amorphous SiO₂ with 4.1 OH per 100 Å² of surface, methoxo(methyl)bis(methylcyclopentadienyl)hafnium adsorbed on a full inhibitor layer of bis(dimethylamino)dimethylsilane (bound by SiMe2(NMe2)2 + H* → SiC4H12N* + C2H7N; 2.1 per nm²), 1.45 nm² of surface per supercell; optB88-vdW//r²SCAN+rVV10 (remark: not checked against measurements; one patch of a glass that a learned potential made; the slab has a lower form); molecular adsorption energy (negative if bound): -1.28 eV